Simulation summary

DD-RSH-CAM gives N substituting for O (site 1 of 3) in SiO2 (space group Pnnm) (6.25% N) (remark: doubtful) a calculated widest gap near the Fermi level of 7.226 eV. In the lab, undoped SiO2 (phase not stated) shows a band gap of 9.0 eV (indirect). DFT-PBEsol predicts that a neutral In vacancy in Ti3Cu4In (space group P4/mmm) (32-atom cell) has a density of states within about 0.4 eV of the Fermi level of 0.941 states/eV per atom, a spin polarisation near the Fermi level of 5.94 %, a net spin moment of the cell of 6.566 μB and a largest spin moment on one atom of 0.660 μB. mTASK predicts that rhombohedral ordered ZrSe₀.₂₅S₁.₇₅ (space group R3m) has a hole mass (harmonic mean over directions) of 0.694 m_e. DFT-HSE06 gives monoclinic Sc₆As₂PSb₂Bi (space group C2/m) a calculated band gap of 0.0 eV.